First-principles data

trigonal In₂AlN₃ (P-3m1) was studied in r2SCAN, where its volume equals 11 Å3/atom. Zr4Zn3In (P4/mmm) was studied in HSE06, where its volume equals 19 Å3/atom.